Sr2CmSbO6 (P21/c) / r2SCAN meta-GGA / total magnetic moment: 0.00 μB per formula unit
BaSrCmNbO6 (P-1) / r2SCAN meta-GGA / total magnetic moment: 0.00 μB per formula unit
SrCoCmO4 (I4mm) / r2SCAN+U / total magnetic moment: 0.00 μB per formula unit
Ba2La3Cu2CmO10 (Amm2) / r2SCAN+U / total magnetic moment: 5 μB per formula unit / magnetic polarization J: 0.22 T
YCmS3 (Cmcm) / r2SCAN meta-GGA / total magnetic moment: 0.00 μB per formula unit
CmAsO4 (I41/a) / r2SCAN meta-GGA / total magnetic moment: 0.00 μB per formula unit
CmVO4 (I41/amd) / r2SCAN meta-GGA / total magnetic moment: 0.00 μB per formula unit
CmS (Fm-3m) / r2SCAN meta-GGA / total magnetic moment: 0.00 μB per formula unit
EuCuCmTe3 (Cmcm) / r2SCAN+rVV10 / total magnetic moment: 7 μB per formula unit / magnetic polarization J: 0.46 T
Ba2GdCmO6 (Fm-3m) / r2SCAN meta-GGA / total magnetic moment: 0.00 μB per formula unit
CmSbO4 (P21/c) / r2SCAN meta-GGA / total magnetic moment: 0.00 μB per formula unit
CmI2Br (C2/m) / r2SCAN+rVV10 / total magnetic moment: 0.00 μB per formula unit